| Crystal | Space group | Method | Calculated onset above band gap [eV] | Onset of direct absorption at 10 per μm [eV] | Direct absorption at 589 nm [per μm] | Efficiency of an ideal solar cell 0.5 μm thick by direct absorption [%] |
|---|---|---|---|---|---|---|
| Li2TlAlSe4 | I-4, No. 82 | r²SCAN+rVV10 shifted to the HSE06 gap | 0.01 | 2.80 | 0.00 | 13.4 |
| CaNb2O4 | Pbcm | r²SCAN shifted to the HSE06 gap | 0.36 | 2.66 | 0.00 | 11.6 |
| Ba4Mn3O7(BO3) | Amm2, No. 38 | r²SCAN+U shifted to the HSE06 gap | 0.42 | 3.60 | 0.00 | 7.5 |
| Rb2SrUS4 | P2/m, No. 10 | r²SCAN+rVV10 shifted to the HSE06 gap | 0.32 | 3.37 | 0.00 | 5.0 |
| Be2Sn2As3P | C2, No. 5 | r²SCAN shifted to the HSE06 gap | 0.58 | 2.49 | 2.5 | 15.7 |
| YBiO4 | C2/c, No. 15 | r²SCAN shifted to the HSE06 gap | 0.17 | 3.14 | 0.00 | 13.0 |
| Bi3InSe6 | R3m, No. 160 | r²SCAN shifted to the HSE06 gap with spin–orbit coupling | 0.13 | 1.47 | 45 | 7.6 |
| BeTe | R-3m, No. 166 | r²SCAN+rVV10 shifted to the HSE06 gap | 1.37 | 4.33 | 0.00 | 0.2 |
| Ba5Os3O15Cl | P63cm | r²SCAN shifted to the HSE06 gap | 0.15 | 4.44 | 0.00 | 9.0 |
| LiPbMnO4 | Imma, No. 74 | r²SCAN+U shifted to the HSE06 gap | 0.87 | 4.09 | 0.025 | 6.2 |
| BiGa2Se4 | P4/nnc, No. 126 | r²SCAN shifted to the HSE06 gap with spin–orbit coupling | 0.15 | 2.32 | 0.00 | 16.3 |
| BaP | Pbca, No. 61 | r²SCAN+rVV10 shifted to the HSE06 gap | 0.20 | 1.95 | 16 | 27.5 |
| LiSb3O4Br2 | Amm2 | r²SCAN shifted to the HSE06 gap | 1.06 | 3.70 | 0.00 | 0.7 |
| LiTl2SbS4 | I-4, No. 82 | r²SCAN+rVV10 shifted to the HSE06 gap | 0.32 | 2.91 | 0.00 | 6.7 |
| Ag2Cr3TaS8 | Pmna, No. 53 | r²SCAN shifted to the HSE06 gap | 0.14 | 1.69 | 22 | 27.6 |
| HgZnS2 | Pmc2_1, No. 26 | r²SCAN shifted to the HSE06 gap | 0.11 | 3.05 | 5.1 | 27.3 |
| ZnMnIrO6 | P-31c, No. 163 | r²SCAN+U shifted to the HSE06 gap | 0.11 | 1.77 | 27 | 26.3 |
| Na4Y3US8 | R-3m, No. 166 | r²SCAN shifted to the HSE06 gap | 0.03 | 4.30 | 4.4 | 29.7 |
| Cs3KRu2O8 | P-3m1, No. 164 | r²SCAN shifted to the HSE06 gap | 0.01 | 3.55 | 0.00 | 5.6 |
| Sr2MgSbAs | Cmc21 | r²SCAN+rVV10 shifted to the HSE06 gap | 0.13 | 2.44 | 6.2 | 26.7 |
| Cs3PaSe4 | Cmmm, No. 65 | r²SCAN+rVV10 shifted to the HSE06 gap | 0.28 | 2.89 | 0.00 | 11.4 |
| InAl4S7 | Pmn21 | r²SCAN shifted to the HSE06 gap | 0.03 | 2.77 | 4.1 | 17.3 |
| Ba2LaCu2CoO7 | Pmmm, No. 47 | r²SCAN+U shifted to the HSE06 gap | 0.54 | 2.18 | 3.7 | 15.6 |
| PbSe | Cm, No. 8 | r²SCAN shifted to the HSE06 gap with spin–orbit coupling | 0.14 | 1.74 | 25 | 27.2 |
| KSrBi | Pnma, No. 62 | r²SCAN+rVV10 shifted to the HSE06 gap | 0.15 | 2.36 | 5.5 | 28.7 |
| K3Ca2NpSe6 | C2/m, No. 12 | r²SCAN+rVV10 shifted to the HSE06 gap | 0.37 | 2.05 | 12 | 21.8 |
| UGeCl6 | R-3, No. 148 | r²SCAN+U shifted to the HSE06 gap | 0.35 | 3.73 | 0.00 | 6.0 |
| Tl2Ni3Se4 | Fmmm, No. 69 | r²SCAN shifted to the HSE06 gap | 0.60 | 1.70 | 27 | 19.9 |
| BiSe2 | C2/m, No. 12 | r²SCAN+rVV10 shifted to the HSE06 gap | 0.10 | 1.50 | 19 | 24.2 |
| Tl3OsBr7 | P1 | r²SCAN+rVV10 shifted to the HSE06 gap | 0.08 | 1.42 | 2.8 | 28.2 |
| Y2BiGaS6 | P2_1/m, No. 11 | r²SCAN shifted to the HSE06 gap with spin–orbit coupling | 0.00 | 3.12 | 0.00 | 14.8 |
| Mn2FeMoO6 | P1, No. 1 | r²SCAN+U shifted to the HSE06 gap | 0.08 | 2.04 | 11 | 29.8 |